LAK on r2SCAN geometries gives germanium (space group Fd-3m) substitutionally doped with aluminum to 8.1×10²⁰ atoms/cm³ (1.85 atomic percent) (neutral dopants arranged periodically, fixed undoped r2SCAN cell, without spin-orbit interaction, E<sub>c</sub> evaluated at L) (remark: not checked against measurements) an impurity potential seen by holes 0.47 eV from E<sub>V</sub> at a crystal momentum transfer of 0.64 Å⁻¹ (rms matrix element × V<sub>cell</sub>) of 19 eV Å³.
LAK on r2SCAN geometries gives C-doped GaAs (F-43m, 3.4×10²⁰ cm⁻³, 1.56% of As sites substituted) (periodic charge-neutral doping, pristine r2SCAN lattice constants, SOC not included) (remark: not checked against measurements) an impurity potential seen by holes 0.20 eV from E<sub>V</sub> at a crystal momentum transfer of 0.48 Å⁻¹ (rms matrix element × V<sub>cell</sub>) of 10 eV Å³.